Computed values

| crystal | space group | case | theory | remark | isotropic hyperfine parameter a for zirconium-91 [MHz] |
|---|---|---|---|---|---|
| monoclinic ZrO2 | P21/c | vacancy of Zr, charge -3, spin 1/2, about C1 symmetry, nucleus: Zr with 7 O at 1.92 to 2.32 Å, 2.12 Å from the atom with the most spin | HSE06 hybrid DFT | this charge is never the stable one; the isotropic part is numerically unsure by about 3 MHz; the isotropic part lacks core polarization | 10.7 |
| HfZrO4 | Pc | Ge on Hf's site, polar orthorhombic phase, Hf and Zr in alternate (001) planes, charge +1, spin 1/2, about C1 symmetry, nucleus: Zr with 7 O at 2.01 to 2.39 Å, 2.39 Å from the atom with the most spin | DD-PBE0 on HSE06 geometries | the isotropic part is numerically unsure by about 3 MHz; the isotropic part lacks core polarization | 3.10 |
| ZrSiO4 | I41/amd | vacancy of Si, charge -3, spin 1/2, about Cs symmetry, nucleus: Zr with 8 O at 2.06 to 2.27 Å, 2.06 Å from the atom with the most spin | PBEsol on HSE06 geometries | this charge is never the stable one; the isotropic part is numerically unsure by about 3 MHz; the isotropic part lacks core polarization | 2.36 |